First-principles data

| Crystal | Case | Method | Remark | Distance from the projectile to its nearest atom (at 1 fs) [Å] | Distance from the projectile to its nearest atom (at 6 fs) [Å] | Distance from the projectile to its nearest atom (at 11 fs) [Å] | Distance from the projectile to its nearest atom (at 16 fs) [Å] | Distance from the projectile to its nearest atom (at 21.1 fs) [Å] | Distance from the projectile to its nearest atom (at 26.3 fs) [Å] |
|---|---|---|---|---|---|---|---|---|---|
| amorphous SiO$_2$ with Si-CH$_3$ at a density of 4.1 nm⁻² | one impact of a neutral 35 eV Ar atom, incident along the normal, aimed at a point 0.1 Å from the middle of the widest gap between the top atoms, on a line that passes 1.83 Å from O 1.7 Å below the top and 1.53 Å from O 2.5 Å below the top, slab at 0 K, depths below the host's highest atom, negative above it | r2SCAN molecular dynamics | one trajectory, not a mean; a learned potential made the glass | 3.34 | 2.93 | 2.62 | 2.39 | 2.09 | 1.98 |